Simulation summary

| Compound | Space group | Case | Method | Coherence fraction κC/κL at 300 K (MLIP, BTE) [%] | Four-phonon scattering rate normalized to the total rate for heat-carrying phonons at 300 K (BTE with MLP force constants) [%] | MFP below which phonons contribute 50% of κ_lat at 300 K (ML potential, BTE) [nm] | a-axis lattice thermal conductivity at 300 K (BTE, machine-learned potential) [W/m-K] | b-axis lattice thermal conductivity at 300 K (machine-learned interatomic potential, phonon BTE) [W/m-K] | κph ∥ c (300 K, BTE, ML potential) [W/m-K] | observed |
|---|---|---|---|---|---|---|---|---|---|---|
| Sr₂AlVO₆ | Fm-3m, no. 225 | temperature: 300, grain: 20 | Boltzmann equation in PET-MAD, on a structure that the potential relaxed and DFT didn't | 7.07 | 6.0 | 19.2 | 9.93 | 9.93 | 9.93 | - |
| BaLu2CuO5 | Pnma | temperature: 300 | Boltzmann equation in PET-OMat, on a structure that the potential relaxed and DFT didn't | 15.69 | 5.8 | 34.4 | 3.67 | 3.10 | 3.27 | - |
| ordered Mg₁.₅Cd₁.₅As₂ | Pa-3, no. 205 | temperature: 300 | Boltzmann equation in PET-MAD, on a structure that the potential relaxed and DFT didn't | 26.96 | 10.5 | 53.4 | 0.93 | 0.93 | 0.93 | - |
| AgCuVO₄ | Pnma, no. 62 | temperature: 300 | Boltzmann equation in PET-MAD, on a structure that the potential relaxed and DFT didn't | 30.60 | 15.8 | 5.9 | 1.32 | 1.76 | 1.34 | - |
| CuIn₄Se₆ | P3₁, no. 144 | temperature: 300 | Boltzmann equation in PET-MAD, on a structure that the potential relaxed and DFT didn't | 17.48 | 9.2 | 78.1 | 1.00 | 1.00 | 1.19 | - |
| ZrSiO4 | I41/amd | temperature: 300 | Boltzmann equation in PET-MAD, on a structure that the potential relaxed and DFT didn't | 2.00 | 4.0 | 49.7 | 20.23 | 20.23 | 29.70 | thermal conductivity 0.0401 W/(cm K), or 4.01 W/(m K) (zircon, single crystal, in the basal plane, 318.7 K, natural crystal with some impurity), thermal conductivity 4.8 W/(m K) (zircon, along c, 298 K) |
| Sn₁₈Ge₅ | I-43m, no. 217 | temperature: 300 | Boltzmann equation in PET-MAD, on a structure that the potential relaxed and DFT didn't | 2.67 | 16.5 | 239.6 | 4.79 | 4.79 | 4.79 | - |
| CaCdZnAs₂ | P2₁/m, no. 11 | temperature: 300 | Boltzmann equation in PET-MAD, on a structure that the potential relaxed and DFT didn't | 8.82 | 5.6 | 32.9 | 2.30 | 2.55 | 1.93 | - |